DFT results

r2SCAN predicts that nickel ditelluride (NiTe2) [R-3m, rhombohedral] has a formation enthalpy of -0.2 eV/atom. When NiTe2 (P-3m1) is measured, the formation enthalpy is -21 kcal/mol, or -0.304 eV/atom (298 K).